Calculated properties

1. intermetallic Ir5ZnGa4 (P4/mmm): DFT (r2SCAN) (remark: metallic, and in good metals electrons carry most of the heat) bulk over shear modulus 2.56, longitudinal sound speed 4.86 km/s, transverse sound speed 2.46 km/s, mean sound speed 2.76 km/s, Debye temperature 343 K, minimum lattice thermal conductivity 0.95 W/(m K)
2. Mg6Rh5Ga (Immm): DFT (r2SCAN) (remark: metallic, and in good metals electrons carry most of the heat) bulk over shear modulus 2.15, longitudinal sound speed 5.29 km/s, transverse sound speed 2.83 km/s, mean sound speed 3.16 km/s, Debye temperature 382 K, minimum lattice thermal conductivity 1.0 W/(m K)
3. Mn2V3Sb(PO4)6 (P1): r²SCAN+U bulk over shear modulus 2.63, longitudinal sound speed 7.76 km/s, transverse sound speed 3.90 km/s, mean sound speed 4.38 km/s, Debye temperature 562 K, minimum lattice thermal conductivity 1.6 W/(m K)
4. titanium gallium arsenide Ti5Ga2As (Amm2): DFT (r2SCAN) (remark: metallic, and in good metals electrons carry most of the heat) bulk over shear modulus 1.57, longitudinal sound speed 6.52 km/s, transverse sound speed 3.83 km/s, mean sound speed 4.24 km/s, Debye temperature 500 K, minimum lattice thermal conductivity 1.2 W/(m K)
5. AgNb2Te4 (Pm): r²SCAN+rVV10 (remark: metallic, and in good metals electrons carry most of the heat) bulk over shear modulus 2.34, longitudinal sound speed 3.46 km/s, transverse sound speed 1.81 km/s, mean sound speed 2.02 km/s, Debye temperature 203 K, minimum lattice thermal conductivity 0.45 W/(m K)
6. adamantane (C10H16) (P-421c): r²SCAN+rVV10 bulk over shear modulus 1.63, longitudinal sound speed 4.16 km/s, transverse sound speed 2.42 km/s, mean sound speed 2.69 km/s, Debye temperature 417 K, minimum lattice thermal conductivity 1.4 W/(m K)
7. sodium indium tungsten oxide NaInW2O8 (P2/c): DFT (r2SCAN) bulk over shear modulus 2.05, longitudinal sound speed 4.67 km/s, transverse sound speed 2.54 km/s, mean sound speed 2.83 km/s, Debye temperature 365 K, minimum lattice thermal conductivity 1.0 W/(m K)
8. intermetallic Sr3LaBi3 (P213): r²SCAN+rVV10 bulk over shear modulus 1.60, longitudinal sound speed 3.19 km/s, transverse sound speed 1.87 km/s, mean sound speed 2.07 km/s, Debye temperature 186 K, minimum lattice thermal conductivity 0.35 W/(m K)
9. half-Heusler ThRhSb: r²SCAN+rVV10 bulk over shear modulus 2.57, longitudinal sound speed 4.30 km/s, transverse sound speed 2.18 km/s, mean sound speed 2.44 km/s, Debye temperature 249 K, minimum lattice thermal conductivity 0.57 W/(m K)
10. Co2TeO6 (P42/mnm): r²SCAN+U bulk over shear modulus 1.98, longitudinal sound speed 7.87 km/s, transverse sound speed 4.32 km/s, mean sound speed 4.82 km/s, Debye temperature 675 K, minimum lattice thermal conductivity 2.0 W/(m K)
11. Ba2Mg3Zn2 (C2/m): DFT (r2SCAN) (remark: metallic, and in good metals electrons carry most of the heat) bulk over shear modulus 2.16, longitudinal sound speed 3.34 km/s, transverse sound speed 1.79 km/s, mean sound speed 2.00 km/s, Debye temperature 192 K, minimum lattice thermal conductivity 0.40 W/(m K)
12. zirconium zinc oxide Zr3Zn2O (P4132): DFT (r2SCAN) (remark: metallic, and in good metals electrons carry most of the heat) bulk over shear modulus 1.84, longitudinal sound speed 5.67 km/s, transverse sound speed 3.18 km/s, mean sound speed 3.54 km/s, Debye temperature 417 K, minimum lattice thermal conductivity 1.0 W/(m K)